Computed values

Calculations on trigonal HfTe2 (0001) with a cubic AuZn (111) overlayer with r2SCAN+rVV10 yield a work of interfacial separation of 0.635 J m⁻², a minimum interfacial distance of 2.87 Å and a V_CPD of -0.177 eV.
Calculations on P4/mmm FePd(001) on P42/mnm IrO2(110), fit 2 with r2SCAN+rVV10 yield a work of interfacial separation of 4.10 J m⁻², a minimum interfacial distance of 1.84 Å and a V_CPD of -1.80 eV.
Calculations on Cmc21 Ag2GeS3(100) on P-3m1 PtS2(0001) with r2SCAN+rVV10 yield a work of interfacial separation of 0.296 J m⁻², a minimum interfacial distance of 3.00 Å and an interface dipole potential of 0.357 eV.
Calculations on hexagonal Ti (10-10) with a cubic ZrIr3 (100) overlayer, coincidence cell 3 with r2SCAN+rVV10 yield a work of interfacial separation of 6.44 J m⁻², a minimum interfacial distance of 2.35 Å and a V_CPD of 1.09 eV.